DFT results

Al₂Ga₃In₂P₇ (R3m, #160), germanium on the aluminum site (site 1 of 2), doped with 16.7% germanium by r²SCAN+D3(BJ)-ATM (remark: doubtful) -> net magnetic moment of the simulation cell (spin only) 0.247 μB, max. atomic spin moment ms 0.039 μB
Sr2MgRhO6 (I4/m), (100) surface, 8.3 Å film by PBEsol (remark: not the ground state; doubtful) -> work function 5.61 eV
ordered InP₀.₂₅As₀.₂₅Sb₀.₅ (P-4m2, #115), neutral missing phosphorus atom, 32-atom cell, μi = μi(pure element) by MS0 (remark: doubtful: it includes the strain energy of another functional's geometry) -> defect formation enthalpy ΔHf 2.32 eV
HfMn₄Sc (F-43m, #216), rhenium on the manganese site, 1 of 16 replaced by TASK (remark: doubtful) -> density of states N(E) averaged over approximately EF ± 0.4 eV 0.869 states/eV per atom, spin polarization around the Fermi energy -41.03 %, net magnetic moment of the simulation cell (spin only) 33.48 μB, max. atomic spin moment ms 3.042 μB
CoIrP₂Sb₂ (Pc, #7) by sX-LDA (remark: doubtful: it includes the strain energy of another functional's geometry) -> E_mix (ref. IrSbP and CoSbP, both P21/c) 18.94 meV atom⁻¹
AgCo₄Ni₃ (P-4m2, #115), neutral missing cobalt atom (site 1 of 3), 32-atom host supercell by PBEsol -> density of states N(E) averaged over approximately EF ± 0.4 eV 1.168 states/eV per atom, spin polarization around the Fermi energy -64.94 %, net magnetic moment of the simulation cell (spin only) 32.14 μB, max. atomic spin moment ms 1.793 μB
AlN₂Ta(11-20) (P3m1, #156), thickness t = 9.3 Å by HSEsol (remark: doubtful) -> calculated lowest direct bandgap 0.842 eV
C₂GaGeSc₄ (P-6m2, #187) by r²SCAN+SOC -> calculated energy gap 0.00 eV
ordered Si₃.₅Ge₁.₅C₂ (P1, #1), nitrogen on the carbon site (site 1 of 4), 1 of 8 replaced by r2SCAN (remark: doubtful: it includes the strain energy of another functional's geometry) -> ΔE_sub -0.24 eV
AgY₄Zn(110) (P4/mmm, #123), thickness t = 10.0 Å by LDA (remark: doubtful: it includes the strain energy of another functional's geometry) -> E_surf 1.08 J/m^2
Ti4RuCoCu2 (P4mm) by PET-OMat-S (machine-learned potential) -> wavenumber of the lowest-lying optical phonon at the Brillouin zone centre (negative if imaginary) 81.11 cm⁻¹
Ge (P4₃2₁2, #96), substitutional niobium dopant (site 2 of 2), 1 of 24 replaced by HSE06 (remark: doubtful: it includes the strain energy of another functional's geometry) -> ΔE_sub 2.76 eV
Bi₂O₄Zn (C2/m, #12), germanium on the bismuth site, 1 of 8 replaced by PBEsol -> net magnetic moment of the simulation cell (spin only) 1 μB, max. atomic spin moment ms 0.155 μB
Au₃Y₄Zn (P4/mmm, #123), neutral missing gold atom (8-fold site), 32-atom host supercell by HSEsol (remark: doubtful) -> density of states N(E) averaged over approximately EF ± 0.4 eV 0.469 states/eV per atom
Co3Zn (R-3m), (10-10) surface, 6.5 Å film by r2SCAN -> total magnetic moment per atom 1.37 μB per atom
MgO₃V (Cmcm, #63) by MVS -> max. atomic spin moment ms 1.017 μB
Ba2Au2SnAs (P-6m2) by LDA (remark: doubtful) -> density of states N(E) averaged over approximately EF ± 0.4 eV 0.457 states/eV per atom
2H-Ag, substitutional indium dopant, 1 of 36 replaced by PBEsol -> a 2.872 Å, c-axis lattice parameter 4.706 Å, average of the 12 shortest interatomic distances from the doping site 2.894 Å, change in average atomic volume 0.539 %
MgZnGaAl2 (I4mm), Li substituting for Mg, 1 in 5 by r2SCAN -> density of states N(E) averaged over approximately EF ± 0.4 eV 0.206 states/eV per atom
CoCuNi(100) (P4/nmm, #129), thickness t = 4.9 Å by LDA -> work function 4.37 eV
MoO₁₂Sc₆ (R-3, #148), tin on the scandium site, 1 of 18 replaced by DSH (remark: doubtful) -> calculated maximum bandgap in the neighbourhood of the Fermi energy 2.826 eV
ordered AgSn₀.₅Ge₀.₅Br₃ (R3, #146), sulfur on the bromine site (site 1 of 2), 1 of 18 replaced by HSE06 (remark: doubtful: it includes the strain energy of another functional's geometry) -> ΔE_sub 1.67 eV
In₂Ni₂Sr, slab cut parallel to the (001) plane, ≈10-Å-thick layer with the outermost In substituted by Sn, indices in the ordered crystal's lattice basis by PBEsol -> calculated energy gap 0.00 eV
CoFe₇ (R-3m, #166), neutral missing iron atom (site 4 of 4), 32-atom host supercell by r²SCAN+rVV10 -> density of states N(E) averaged over approximately EF ± 0.4 eV 0.578 states/eV per atom, spin polarization around the Fermi energy -52.98 %, net magnetic moment of the simulation cell (spin only) 79.28 μB, max. atomic spin moment ms 2.988 μB